According to MACE-MPA-0 (machine-learned potential), ZnSnN2 (R3m) (remark: without LO-TO splitting) has a maximum zone-center phonon frequency (no LO-TO splitting) of 605 cm⁻¹.
According to r²SCAN, ordered Hf₀.₅Zr₀.₅O₂ (P4̄m2, no. 115) (+2% uniaxial strain parallel to [001]) has a reciprocal of the direction-averaged inverse hole effective mass of 1.331 m_0.
At the SevenNet-l3i5 (machine-learned potential) level, BaSrSnTiO6 (Pmm2) shows a shear modulus (VRH average) of 81.64 GPa, an E_Hill of 203.3 GPa, an isotropic Poisson ratio (VRH) of 0.245, a polycrystalline longitudinal sound velocity of 6.380 km/s, a transverse wave speed c_T in a polycrystalline solid of 3.707 km/s and a Debye temperature from elastic wave velocities of 512.7 K.
At the PBEsol level, Ba₂PdWO₆ (Fm3̄m, no. 225) shows an E_f of -2.25 eV per atom.
According to PBE, SnSiCO6 (P2) has an atomic volume of 13.4 Å³/atom.
At the PBE level, Li₅VP₂O₉ (I4/mcm, no. 140) (+0.5% (100) biaxial strain) shows an atomic volume of 10.1 Å³/atom.
According to PBEsol, InAl2Bi3 (P3m1) (on the lattice of InAl2Sb3) (remark: doubtful: the k-mesh, or the interpolation on it, may be too coarse) has a shear modulus (VRH average) of 6.61 GPa, an E_Hill of 19.13 GPa, a C11 of 69.48 GPa, a C12 of 67.33 GPa and an isotropic Poisson ratio (VRH) of 0.447.
At the rVV10 level, SnZnO₂ (P4mm, no. 99) (external pressure of 6 GPa) (remark: doubtful) shows a m_e* of 0.46 m_0.
At the PBEsol level, MnCoAs₄ (P2/m, no. 10) shows a shortest center-to-vertex distance in the As coordination polyhedron of 2.354 Å and a distance from As to its farthest first-shell neighbor of 2.517 Å.
According to PBEsol, Fe₂Co₃Ni₃ (P4̄m2, no. 115) (-1.6% (001) biaxial strain) has a DOS near E_F (about ±0.2 eV) of 0.775 states/eV per atom, a degree of spin polarisation around E_F of -59.56 %, a maximum local spin moment of 2.693 μ_B, an elastic strain energy of 5.595 meV atom⁻¹ and an average in-plane stress (tensile positive) of -4.860 GPa.
According to PBE+rVV10L, HfMoCo₄ (F4̄3m, no. 216) (at the lattice parameters of TiMoCo₄) has a DOS near E_F (about ±0.2 eV) of 1.498 states/eV per atom.
At the LDA level, CoCuSbP (P3m1, no. 156) (-1% (112̄0) biaxial strain) shows an atomic volume of 14.9 Å³/atom.